DFT results

Within r2SCAN with half a core hole, an O atom (neighbours Ga at 1.84 Å (which has 4 O), Zn at 1.98 Å (4 O), Zn at 1.99 Å (4 O), In at 2.28 Å (6 O)) in amorphous InGaZnO4 of low density (5.53 g/cm³) (defect-free, quenched sample 8, 1 eV broadening, energy scale calibrated to ZnO's measured peak) (remark: such values missed their lab check; a learned potential made the glass) is found to have an E_onset (O K-edge, σ = 0.25 Mb) of 532.57 eV, an O K-edge XAS centroid (528–548 eV) of 538.96 eV, an O K-edge XANES peak energy (peak 1 of 2) of 534.7 eV and a position of the 2nd of 2 oxygen K-edge absorption peaks of 538.7 eV.
rock salt AlN with Mg on 16.7% of the cation sites and Ge on 16.7% of the cation sites (stress-free, one quasi-random Al32Mg8Ge8N48 cell) was studied in r2SCAN+rVV10 (remark: this method missed its lab check), where its ΔE relative to wurtzite equals 331.5 meV per formula unit.